{"compound": "Cs3AuC4N4", "space_group": "R3c", "method": "vdW-DF3-opt2", "remark": "doubtful", "hole effective mass mh* harmonically averaged over directions [m₀]": 3.756}
{"compound": "La3As2O", "space_group": "Immm", "method": "DFT (PBEsol)", "E_form [eV atom⁻¹]": -1.9}
{"compound": "CoCu2Ag2", "space_group": "P3m1", "system": "at 16 GPa", "method": "DFT (PBEsol)", "theoretical band gap [eV]": 0.0}
{"compound": "ScAl2GaN4", "space_group": "Pmm2", "method": "RPA@r2SCAN", "E_form [eV atom⁻¹]": -1.3}
{"compound": "MgHgC4N4S4", "space_group": "I-4", "method": "DD-RSH-CAM", "theoretical minimum vertical band gap [eV]": 5.433}
{"compound": "Li3RhO4", "space_group": "Cmmm", "method": "HSE06 hybrid DFT", "distance from lithium to the furthest atom in its first coordination sphere [Å]": 2.196}
{"compound": "FeCuC5N6O", "space_group": "I4mm", "system": "-1.2% biaxial strain in the (001) plane", "method": "r2SCAN+rVV10", "theoretical band gap [eV]": 2.0}
{"compound": "Sr2SnI6", "space_group": "C2/m", "method": "r2SCAN50", "theoretical band gap [eV]": 5.1}
{"compound": "Sc2GaN3", "space_group": "Cmcm", "method": "HSE06 hybrid DFT", "theoretical band gap [eV]": 1.8}
{"compound": "Zn2Si", "space_group": "Fm-3m", "method": "PET-MAD-S 1.6 (machine-learned potential)", "remark": "without LO-TO splitting", "maximum zone-center phonon frequency (no LO-TO splitting) [cm^-1]": 211}
{"compound": "iridium diboride (IrB2)", "space_group": "Pmmn", "method": "r2SCAN meta-GGA", "E_form [eV atom⁻¹]": -0.1}
{"compound": "K5AuAs2", "space_group": "R-3m", "method": "HSE06 hybrid DFT", "calculated density [g/cc]": 3.471, "average nearest-neighbor distance [Å]": 3.090, "lattice parameter a [Å]": 5.732, "lattice parameter c [Å]": 27.36, "average distance from the As site to its first coordination shell [Å]": 2.494}